First-principles data

crystal, system, method, remark, result
"cyclo[CH(SiI2)CHCHCHCH](ads) → Cp(ads) + SiI2(ads) on Si-terminated ZrSi2(021), axes c < a < b", -, harmonic transition-state theory on optB88-vdW//rev-vdW-DF2, "the same calculation in rev-vdW-DF2 missed its lab check on barriers; the barrier may be far too high, as the top wasn't joined to the reactant; no saddle, as the path falls straight to the products", "log10 of the forward rate constant in s⁻¹ (200 °C) 11.2; log10 of the forward rate constant in s⁻¹ (300 °C) 11.7; log10 of the forward rate constant in s⁻¹ (400 °C) 12.1; log10 of the backward rate constant in s⁻¹ (300 °C, per site at unit coverages) 6.5"
clean (0001) surface of ruthenium, "band of the skeletal bend at CH bonded to two C and N (mixed with the rock of CH3 bonded to C; the 2nd highest in wavenumber of 3 such; one mode per cell) at the reacting site after the step SiH3(NiPr2) → SiH3* + NiPr2*, 1.0 nm² cell", r2SCAN+rVV10, the product may have lower forms, share of the named motion in the band 64 %
amorphous Ga-Zn oxide (Ga:Zn = 2:1), "O atom (bonded to 3 Ga; 3.99 Å from the defect) at interstitial H (charge -1; as a hydroxyl; nearest metals Ga at 2.2 Å, Ga at 2.2 Å, Zn at 2.4 Å, Ga at 2.9 Å and Ga at 3.1 Å)", r2SCAN, such values missed their lab check; a learned potential made the glass; metals trap two of the electrons, quadrupole coupling C_Q of ¹⁷O 6.12 MHz; field-gradient asymmetry η 0.45
reaction MoCp2Cl2* + H* → MoCp2Cl* + HCl* on Mo(110), -, harmonic transition-state theory on rev-vdW-DF2, "this method missed its lab check on barriers; the barrier may be far too high, as the path may not begin at the reactant's lowest pose; the path's real top is probably higher; probably too high; only an estimate, as no saddle converged", "log10 of the forward rate constant in s⁻¹ (200 °C, per site at unit coverages) -19.8; log10 of the forward rate constant in s⁻¹ (300 °C, per site at unit coverages) -13.7; log10 of the forward rate constant in s⁻¹ (400 °C, per site at unit coverages) -9.4"
gas-phase TS for protolytic formation of Pt(CH3O)2(CO)2 from Pt(CH3O)(CH3)(CO)2 and CH3OH with release of CH4, singlet path, ωB97X-D3(BJ), -, Pt-C distance (breaking bond) 2.43 Å; Pt-C Mayer bond order (breaking bond) 0.40; H-O distance (breaking bond) 1.26 Å; H-O Mayer bond order (breaking bond) 0.38; Pt-O distance (forming bond) 2.25 Å; Pt-O Mayer bond order (forming bond) 0.29
an N vacancy with added 2 H near the interface of Si3N4 on Si(001), 2.1 Å into the amorphous Si3N4 from interface 1, HISS, one site in one model; not checked against measurements, binding energy (positive if bound) relative to 2 free H atoms (charge 0 before and after) 5.81 eV
amorphous indium gallium zinc oxide with an atomic ratio of In:Ga:Zn = 2:1:2, "O atom (bonded to 3 In; 2.63 Å from the defect) at interstitial H (charge -1; as H on metal; nearest metals Zn at 1.6 Å, In at 2.1 Å, In at 2.6 Å, In at 3.0 Å and In at 3.4 Å)", HSE06 on r2SCAN geometries, such values missed their lab check; a learned potential made the glass; usually not the lowest form at this charge, quadrupole coupling C_Q of ¹⁷O 5.19 MHz
the gas-phase ligand exchange MoH3Cl2 + SiH4 → MoH4Cl + SiH3Cl, -, ωB97X-D3(BJ), -, reaction entropy at 298 K and 1 bar 14.4 J/(mol K); zero-point contribution to the reaction enthalpy 0.2 kJ/mol
the reaction Al(CH3)2Cl* → Al(CH3)Cl* + CH3* on Al/Co-terminated CoAl(110) precovered with 6.6 CO per nm², 0.91 nm² cell, harmonic transition-state theory on r2SCAN+rVV10//rev-vdW-DF2, "the same calculation in rev-vdW-DF2 missed its lab check on clean surfaces' barriers; the saddle has no imaginary mode on a rigid slab; the layer rearranges into a higher form than its reference, and a lower one may exist; the slab's lower magnetic state isn't used; may be too fast, as any rise to the separated fragments isn't counted", "log10 of the forward rate constant in s⁻¹ (200 °C) 11.1; log10 of the forward rate constant in s⁻¹ (300 °C) 11.1; log10 of the forward rate constant in s⁻¹ (400 °C) 11.1; log10 of the reaction probability per collision from the gas (300 °C, if the layer doesn't block it) 0.0"
clean (111) surface of iridium, "band of the C-C stretch of CH2 bonded to C and Ir (one mode per cell) at the reacting site after the step Ru(EtCp)2 → C14H17Ru* + H* (Ru(EtCp)2 dissociates at a C-H bond of an ethyl's CH3), 1.0 nm² cell", PBEsol, not checked against measurements; the product may have lower forms, "infrared intensity (per cell, field normal to the surface) 0.1 km/mol"
near-interfacial interstitial C in a stack of nitrided SiO2 on the polar faces of 4H-SiC, "0.6 Å into the amorphous SiO2 from interface 2, the C face, (000-1), of 4H-SiC against nitrided SiO2, bonded to 1 C + 3 Si at charge +2, bonded to 1 C + 2 Si at charge -4", r2SCAN, one site in one model; includes a wider rearrangement of the stack; the defect moves or rebonds away from this site; its depth differs with its charge; the same calculation in HSE06 missed its lab check, effective correlation energy U (charge 0) 2.71 eV
hydroxylated monoclinic HfO2 (-111) facet with 2.3 terminal OH and 2.3 μ-OH groups per nm², "O atom (in H3OSi; bonded to H and Si, and to Hf of the surface) of the adsorbed product of the step O-SiH2(NEt2)* + H2O → O-SiH2(OH)* + HNEt2 (earlier: SiH2(NEt2)2 binds at O-H and loses NEt2 as HNEt2), coverage 0.76 per nm²", PBEsol ΔSCF on r2SCAN+rVV10 geometries, not checked against measurements; the product may have lower forms, core-level O 1s binding-energy shift (relative to O bonded to 2 H in gaseous H2O) -2.14 eV